First-principles data

We ran DFT-r2SCAN on ordered MnAl1.5In0.5 (Fmmm) and found that its density is 4.764 g/cc, its nearest-neighbor distance averaged over all atoms is 2.584 Å, its a-axis lattice constant is 5.442 Å, its cell parameter along the b axis is 8.661 Å, its cell parameter along the c axis is 9.042 Å and its average nearest-neighbor distance around Al (CN = 10) is 2.830 Å.

We ran DFT-r2SCAN on gallium vanadate (Cmcm) and found that its density is 4.462 g/cc, its nearest-neighbor distance averaged over all atoms is 1.747 Å, its a-axis lattice constant is 5.577 Å, its cell parameter along the b axis is 8.193 Å, its cell parameter along the c axis is 6.017 Å and its average nearest-neighbor distance around Ga (CN = 6) is 1.984 Å.

We ran DFT-r2SCAN on Au7Cu (Fmmm) and found that its density is 17.73 g/cc, its nearest-neighbor distance averaged over all atoms is 2.802 Å, its a-axis lattice constant is 5.791 Å, its cell parameter along the b axis is 8.137 Å, its cell parameter along the c axis is 11.47 Å and its mean Au-site bond distance (CN = 12) is 2.884 Å.

We ran DFT-r2SCAN on Li1 O6 Sc1 Sn2 (R3) and found that its density is 5.581 g/cc, its nearest-neighbor distance averaged over all atoms is 2.041 Å, its a-axis lattice constant is 5.302 Å, its cell parameter along the c axis is 14.13 Å and its average nearest-neighbor distance around Sn (CN = 6) is 2.076 Å.

We ran DFT-r2SCAN on Al1 Ge2 Pd1 Sr1 (I-4m2) and found that its density is 6.118 g/cc, its nearest-neighbor distance averaged over all atoms is 2.716 Å, its a-axis lattice constant is 4.252 Å, its cell parameter along the c axis is 11.00 Å and its mean Al-site bond distance (CN = 4) is 2.577 Å.

We ran DFT-r2SCAN on In3 Ru2 Sc3 (P-62m) and found that its density is 7.182 g/cc, its nearest-neighbor distance averaged over all atoms is 2.817 Å, its a-axis lattice constant is 7.454 Å, its cell parameter along the c axis is 3.274 Å and its mean Sc-site bond distance (CN = 12) is 3.030 Å.

We ran DFT-r2SCAN on B1 In4 Sb5 (R3m) and found that its density is 5.618 g/cc, its nearest-neighbor distance averaged over all atoms is 2.672 Å, its a-axis lattice constant is 4.472 Å, its cell parameter along the c axis is 55.24 Å and its mean In-site bond distance (CN = 4) is 2.796 Å.

We ran DFT-r2SCAN on Au4 Ba2 In1 Mg1 Zn4 (C2/m) and found that its density is 8.884 g/cc, its nearest-neighbor distance averaged over all atoms is 2.812 Å, its a-axis lattice constant is 17.30 Å, its cell parameter along the b axis is 4.523 Å, its cell parameter along the c axis is 7.834 Å and its conventional-cell β is 116.8 degrees.

We ran DFT-r2SCAN on Ta2NbMo3 (R-3m) and found that its density is 11.85 g/cc, its nearest-neighbor distance averaged over all atoms is 2.781 Å, its a-axis lattice constant is 5.246 Å, its cell parameter along the c axis is 13.10 Å and its mean Ta-site bond distance (CN = 16) is 3.130 Å.

We ran DFT-HSE06 on Cl1 Li2 Rb1 Se1 (I4mm) and found that its density is 2.889 g/cc, its nearest-neighbor distance averaged over all atoms is 2.697 Å, its a-axis lattice constant is 4.248 Å, its cell parameter along the c axis is 13.62 Å and its mean Rb-site bond distance (CN = 20) is 3.921 Å.

When pentacopper silicide (R32) is calculated with DFT-r2SCAN, the density is 8.314 g/cc, the nearest-neighbor distance averaged over all atoms is 2.526 Å, the a-axis lattice constant is 4.394 Å, the cell parameter along the c axis is 12.39 Å and the mean Si-site bond distance (CN = 12) is 2.532 Å. Experimentally, Cu5Si (γ, β-Mn type, P4132) has a density of 7.94 g/cm³.

We ran DFT-r2SCAN on ordered K2PtSe0.5S1.5 (C2) and found that its density is 4.812 g/cc, its nearest-neighbor distance averaged over all atoms is 2.730 Å, its a-axis lattice constant is 10.17 Å, its cell parameter along the b axis is 7.188 Å, its cell parameter along the c axis is 7.305 Å and its conventional-cell β is 111.1 degrees.